Computed values

a 4-atom Au cluster on bare WC(0001), ending in W, lowest heaped or upright form by r2SCAN+rVV10 => shortest Au-Au distance within the cluster 2.72 Å, shortest distance to a surface W atom 2.72 Å, net Bader charge on the cluster -1.60 e, net Hirshfeld spin moment on the cluster 0.0 μB, adhesion energy against the free cluster frozen in this shape (positive if bound) 10.63 eV
the reaction Mo(NH3)F3* → Mo(NH3)F2* + F* on Mo/N-terminated β-Mo2N(001) by harmonic transition-state theory on r2SCAN+rVV10//rev-vdW-DF2 (remark: the same calculation in rev-vdW-DF2 missed its lab check on barriers) => log10 of the forward rate constant in s⁻¹ (200 °C) 8.7, log10 of the forward rate constant in s⁻¹ (300 °C) 9.4, log10 of the forward rate constant in s⁻¹ (400 °C) 9.9, log10 of the backward rate constant in s⁻¹ (300 °C, per site at unit coverages) 9.0